DFT results

tetragonal Mn2AlIn (P4/mmm)
functional: LDA
DOS near EF (about ±0.2 eV): 0.606 states/eV per atom
⟨vF⟩: 3.836 10⁵ m/s
DOS spin polarization near EF: -38.15 %
largest atomic spin magnetic moment: 2.284 μ_B

Ga2S2Te (I41md), -1% biaxial strain in the (110) plane
functional: SevenNet-0 (machine-learned potential)
strain energy per atom: 0.567 meV atom⁻¹
average in-plane normal stress (+ tensile, − compressive): -0.336 GPa

La2In2Ge2O (I4/mmm)
functional: mBEEF
remark: doubtful: it includes the strain energy of another functional's geometry
enthalpy of formation: -0.86 eV atom⁻¹

monoclinic ZnIn2SnN4 (Pm)
functional: r²SCAN
bulk modulus B0: 141 GPa

tetragonal LaAgIn5 (P4/mmm)
functional: rev-vdW-DF2
DOS near EF (about ±0.2 eV): 0.469 states/eV per atom

C10H10Br2N2Pd (C2/m)
functional: rVV10
remark: doubtful
direction-averaged hole mass mh (harmonic mean): 4.084 m_e

U3Si2C2 (I4/mmm)
functional: LDA
V/N: 14.9 Å³/atom

C4H6N2O4 (P-1), at 3 GPa
functional: TASK
remark: doubtful
direction-averaged hole mass mh (harmonic mean): 2.987 m_e